formula & symmetry & theory & CIELAB lightness L* & CIELAB a* & color parameter b* & CIELAB chroma C* \\
\hline
Co$_2$MgGe$_2$ & I4/mmm & DFT (r2SCAN) & 70 & 11 & 0.00 & 11 \\
Sn$_4$Cs$_3$Br$_{12}$ & Im$\bar{3}$m & r2SCAN+rVV10 & 53 & -7 & -3 & 7 \\
ZrCu4Si2 & P42/mnm & DFT (r2SCAN) & 74 & 1 & 2 & 2 \\
NiPt3Ag2 & P-3m1 & DFT (r2SCAN) & 83 & 2 & 7 & 8 \\
PtPdMo$_3$N & P2$_1$3 & DFT (r2SCAN) & 84 & 0.00 & 1 & 1 \\
CoNbB$_2$ & Pnma & DFT (r2SCAN) & 77 & -1 & 4 & 4 \\
Rh2ZnGe & Fm-3m & DFT (r2SCAN) & 76 & -5 & 0.00 & 5 \\
BiCa$_2$ & P4/nmm & r2SCAN+rVV10 & 65 & 3 & -8 & 8 \\
In$_2$Ag$_2$MgBa & P$\bar{3}$m1 & DFT (r2SCAN) & 76 & 3 & -8 & 9 \\
RuCo$_2$Sc$_3$ & P4/mmm & DFT (r2SCAN) & 74 & -3 & -2 & 3 \\
Sc3Ni8In & R3m & DFT (r2SCAN) & 80 & 3 & 3 & 4 \\
Ga$_2$La$_4$C & I4/mmm & DFT (r2SCAN) & 80 & -2 & 3 & 4 \\
Co3Ge & Fm-3m & DFT (r2SCAN) & 83 & -8 & 19 & 21 \\
Ga$_2$Nb & I4$_1$/amd & DFT (r2SCAN) & 76 & 1 & 9 & 9 \\
InAg$_2$Mg$_2$ & C2/c & DFT (r2SCAN) & 87 & 1 & -5 & 5 \\
Bi$_2$Sc$_2$Ba$_2$P & I4/mmm & r2SCAN+rVV10 & 69 & 1 & -2 & 2 \\
InY$_3$Se$_2$ & Immm & r2SCAN+rVV10 & 70 & 0.00 & 5 & 5 \\
Zn$_{11}$CaGe & C2/m & DFT (r2SCAN) & 90 & 0.00 & 1 & 1 \\
Sn$_2$ZnMgBa & I$\bar{4}$m2 & DFT (r2SCAN) & 79 & -4 & 2 & 5 \\
Cu5Te2S2 & C2/m & DFT (r2SCAN) & 63 & 2 & 8 & 8 \\
MoNb$_{10}$ & C2/m & DFT (r2SCAN) & 80 & 2 & 0.00 & 2 \\
Sn$_3$Pd$_{12}$Ti & P4/mmm & DFT (r2SCAN) & 85 & -2 & 5 & 5 \\
Pt$_3$PdY$_2$Si$_4$ & P$\bar{4}$m2 & DFT (r2SCAN) & 71 & 1 & 7 & 7 \\
Ru$_2$Tb$_3$Ge$_3$ & Cmcm & DFT (r2SCAN) & 71 & 2 & 0.00 & 2 \\